{"compound": "gas-phase ligand exchange Ru(C2H5)Cp(CO)2 + SiH2Cl2 → RuHCp(CO)2 + SiHCl2CH2CH3", "method": "PW6B95-D3(BJ)//ωB97X-D3(BJ)", "remark": "not checked against measurements; part of the path wasn't followed, so the barrier may be higher", "enthalpy of activation at 298 K (singlet pathway, from separated reactants) [kJ/mol]": 162.6}
{"compound": "monocation [RuF₂(H₂O)₄]⁺ in water solution", "system": "octahedral, doublet", "method": "ωB97M-V/SMD//B3LYP-D4 with no outer waters", "net atomic charge of ruthenium from intrinsic atomic orbitals [e]": 1.47, "IAO atomic charge averaged over the F ligands [e]": -0.65, "mean IAO partial charge on the H₂O ligands [e]": 0.20, "IAO charge on the most positive H [e]": 0.449, "net spin population (α − β) on Ru": 0.89}
{"compound": "one Sb atom on free-standing monolayer 1H-WS2 with a vacancy of one W and all its six S neighbours", "method": "r²SCAN+rVV10", "remark": "not checked against measurements; the empty opening is metastable; the atom falls into the opening, which then holds it; leaving the opening costs more", "energy barrier for passing through the monolayer from the landing site [eV]": 0.00}
{"compound": "gas-phase reaction MoO2Br2 + Si(OSiH3)3 → MoO2Br + SiBr(OSiH3)3", "system": "second reactant: a molecular model of an E′ centre, which is a threefold Si with an unpaired electron; surface modeled: silica", "method": "ωB97X-D3(BJ)", "transition-state entropy at 298 K and 1 bar (relative to the separated reactants, doublet path) [J/(mol K)]": -206.7, "zero-point contribution to the transition-state enthalpy (relative to the separated reactants, doublet path) [kJ/mol]": 3.2}
{"compound": "disordered RuO₂ on Ru(0001) with an OH density of 3.8 nm⁻² (ruthenium native-oxide model)", "system": "reaction [C6H5N]H* + Hf(NMe2)4 → [C6H5N]Hf(NMe2)3* + HNMe2 (Hf(NMe2)4 = tetrakis(dimethylamido)hafnium) at a full inhibitor layer of aniline (bound by aniline + OH* → C6H6N* + H2O; 3.8 per nm²), less one molecule per cell,, 1.57 nm² cell, gas at 10 Pa", "method": "transition-state theory on r²SCAN+rVV10", "remark": "not checked against measurements; its electronic state is in doubt; one patch of a glass that a learned potential made; with estimated vibrations", "activation energy for reaction out of the adsorbed state from the Arrhenius equation at 250 °C [eV]": 0.65, "log10 of the attempt frequency for reaction from the adsorbed state in s⁻¹ at 250 °C": 10.0, "lg(k/s⁻¹) for the reaction starting from the adsorbed state, 250 °C": 3.8, "log10 of the backward rate constant (s⁻¹) at 250 °C": 1.5, "log10 of the reaction probability at 250 °C": -6.7}
{"compound": "wurtzite AlN with La replacing Al at the 180° domain wall on (101̄0)", "system": "the zigzag inversion boundary IDB*, charge 0, one defect per 93 Å² of wall", "method": "PBEsol on r²SCAN+rVV10 geometries", "remark": "not checked against measurements; a deeper place may be missing", "binding energy of the defect to the domain wall, positive for attraction [eV]": 0.041}
{"compound": "Cr interstitial inside the layer of free-standing monolayer 2H-MoSe₂", "method": "r²SCAN+rVV10", "remark": "the same atoms are lower as another defect; not checked against measurements", "binding energy of the free neutral atom to the sheet (positive if bound) [eV]": 0.31}
{"compound": "amorphous InGaZnO₄ with a low mass density of 5.24 g cm⁻³", "system": "O atom (bonded to 3 In and 1 Ga at 1.92 to 2.47 Å), defect-free, quenched sample 6", "method": "LAK on r²SCAN geometries", "remark": "such values missed their lab check; a learned potential made the glass", "¹⁷O NMR quadrupolar coupling parameter C_Q [MHz]": 3.49}
{"compound": "an As dangling bond (backed by one As, one Ga and one In) with added H near the interface of Al2O3 on As-terminated In0.5Ga0.5As(001)", "system": "1.3 Å into the In0.5Ga0.5As from interface 2, the lower As-terminated (001) face of In0.5Ga0.5As against Al2O3", "method": "r²SCAN", "remark": "one site in one model; shallow levels aren't counted; a lower structure may be missing", "defect charge q stable over the whole In₀.₅Ga₀.₅As bandgap [e]": 0.00}
{"compound": "clean C54-TiSi₂(001)", "system": "N atom (bonded to 2 C and Si, and to Ti of the surface) of intact adsorbed SiMe3(NMe2), coverage 0.64 per nm²", "method": "r²SCAN+rVV10", "remark": "the thin slab distorts; the surface is metastable, as it has a lower form; a bond of the surface opens", "internuclear distance of the nitrogen-carbon bond [Å]": 1.49, "internuclear distance of the nitrogen-silicon bond [Å]": 1.83, "r(N_ads–Ti_surf) [Å]": 2.40, "vertical position with respect to the top non-H surface atom prior to adsorption [Å]": 2.6}
{"compound": "slab model of the orthorhombic Pca21 HfO₂ (001) surface (free-standing, 6 cation layers)", "system": "polar axis c, in-plane lattice relaxed, with areas as cut, bare, faces named by its polarization as cut", "method": "LDA on r²SCAN+rVV10 geometries", "remark": "not checked against measurements", "bulk energy of the parent phase with respect to monoclinic P21/c bulk [meV per cation]": 48.6}
{"compound": "bare RuAl(110)", "system": "reacted TiBr4 (split into Br3Ti (on Al and Ru) and Br (on Ru)), coverage 1.00 per nm²", "method": "r²SCAN on r²SCAN+rVV10 geometries", "remark": "other products may be lower", "work function with the adsorbate present [eV]": 4.72}
{"compound": "Ru", "space_group": "P63/mmc", "system": "free-standing 3.05 nm thick (10-10) film, 26 atomic layers, both faces Ru-terminated and cut 0.78 Å above the next layer, 300 K, current along [1-210]", "method": "RPBE on rescaled r²SCAN geometries", "remark": "not checked against measurements; functionals differ widely on its moments", "Sharvin conductance per unit width [G₀/nm]": 48.4, "area-normalized ballistic conductance [×10¹⁵ S/m²]": 1.22, "ratio of ballistic conductance per cross-sectional area to that of the bulk": 0.849, "conductivity relative to bulk at the same constant relaxation time": 0.696, "majority-spin ballistic conductance fraction G_maj/(G_maj + G_min) [%]": 50}
{"compound": "gaseous germanium tetrachloride (GeCl4)", "system": "Ge atom (bonded to 4 Cl), isolated molecule", "method": "PBEsol ΔSCF on r²SCAN+rVV10 geometries", "remark": "a 3p hole stands in for the 3d one", "Ge 3d5/2 core-electron binding energy (CEBE) relative to vacuum after calibration to a single measured line [eV]": 39.26, "E_B(Ge 3d5/2) − E_B(Ge 3d5/2 of Ge bonded to 4 H in gas-phase GeH₄) [eV]": 2.41}
{"compound": "amorphous SiO₂ with 4.1 OH/nm²", "system": "AlCl3 adsorbed on a full inhibitor layer of (dimethylamino)trimethylsilane (bound by SiMe3(NMe2) + H* → SiC3H9* + C2H7N; 2.8 per nm²), less one molecule per cell,, 1.45 nm² cell", "method": "transition-state theory on r²SCAN+rVV10", "remark": "not checked against measurements; one patch of a glass that a learned potential made; the slab has a lower form; with estimated vibrations", "Arrhenius desorption activation energy of the intact molecule at 250 °C [eV]": 1.52, "lg(A/s⁻¹) for desorption of the undissociated molecule, T = 250 °C": 18.1, "150 °C rate constant for desorption as the intact molecule, as log10(k/s⁻¹)": 0.0, "250 °C rate constant for desorption as the intact molecule, as log10(k/s⁻¹)": 3.5, "350 °C rate constant for desorption as the intact molecule, as log10(k/s⁻¹)": 5.8}
{"compound": "amorphous In-Ga-Zn oxide (In:Ga:Zn = 1:3:2)", "system": "O atom (bonded to 1 In and 2 Ga; 3.95 Å from the defect) at an O vacancy holding two H (charge 0; as two H on metals; the missing O was bonded to 2 In and 1 Ga; nearest metals In at 1.8 Å, Ga at 1.8 Å, In at 2.3 Å, Ga at 3.1 Å and Ga at 3.2 Å)", "method": "r²SCAN", "remark": "such values missed their lab check; a learned potential made the glass", "¹⁷O NMR quadrupolar coupling parameter C_Q [MHz]": 5.22, "quadrupolar asymmetry": 0.66}
{"compound": "clean anatase TiO₂(101)", "system": "Cl atom (in Cl3Hf; bonded to Hf, and to Ti of the surface; one of 2 alike) of the adsorbed product of the step HfCl4 → HfCl3* + Cl*, coverage 0.86 per nm²", "method": "r²SCAN on r²SCAN+rVV10 geometries", "remark": "the product may have lower forms", "ground-state partial charge on Cl from Bader analysis [e]": -0.62, "final-state Bader charge of Cl, including the core-hole charge [e]": 0.05, "ΔN_Bader of the adsorbate (core-hole state minus ground state, overestimates charge transfer)": 0.24, "full span of initial-state Cl 2p3/2 XPS shifts within the set of like atoms (highest − lowest) [eV]": 0.26}
{"compound": "Si(110) with a monolayer of H (one on each outermost Si atom)", "system": "etch step (*Si)(*SiH)2SiH + HF(g) → (*Si)(*SiH)SiHF + *SiH2 (HF breaking the Si-Si chain bond), 1.25 nm² cell", "method": "r²SCAN+rVV10", "remark": "this method missed its lab check on barriers", "forward barrier from the adsorbed state [eV]": 1.90, "transition state energy E_TS referenced to the free reactants [eV]": 1.74, "E_a,rev [eV]": 1.97}
{"compound": "gas-phase reaction InHBr2 → InBr2 + H", "method": "r²SCAN-D4//PBE0-D3(BJ)", "remark": "not checked against measurements", "DH_298 (bond dissociation enthalpy) [kJ/mol]": 263.7}
{"compound": "gaseous W(CO)3(CNMe)", "system": "name: tricarbonyl(methyl isocyanide)tungsten", "method": "ωB97M-V//ωB97X-D3(BJ)", "remark": "not checked against measurements", "adiabatic IP [eV]": 6.91}
{"compound": "gas-phase dissociative ionization e⁻ + ZrEtCl3 → ZrEtCl2 + Cl⁺ + 2 e⁻", "method": "PBE0-D3(BJ)//ωB97X-D3(BJ)", "remark": "not checked against measurements", "0 K thermochemical threshold energy [eV]": 17.99}
{"compound": "the gas-phase reaction Cu(P(CH3)3)Cp → CuCp + P(CH3)3", "method": "CCSD(T)//PBE0-D3(BJ)", "remark": "not checked against measurements", "ΔH_r(T = 298 K) [kJ/mol]": 231.6}
{"compound": "amorphous mixed oxide of indium, gallium and zinc in the atomic proportions 5:1:6", "system": "O atom (bonded to 2 In and 2 Zn; 3.63 Å from the defect) (the higher in coupling of 2 such) at an O vacancy (charge 0; the missing O was bonded to 2 In and 2 Zn; nearest metals Zn at 1.7 Å, In at 1.8 Å, In at 2.0 Å, Zn at 2.4 Å and Zn at 3.1 Å)", "method": "LAK on r²SCAN geometries", "remark": "such values missed their lab check; a learned potential made the glass", "¹⁷O NMR quadrupolar coupling parameter C_Q [MHz]": 2.81}
{"compound": "Nb2Se", "space_group": "C2/m", "system": "r2SCAN structure, axes b < c < a", "method": "HSE06", "ρ×λ figure of merit (constant mean free path, from the isotropic average of the conductivity tensor) [×10⁻¹⁶ Ω m²]": 26.0}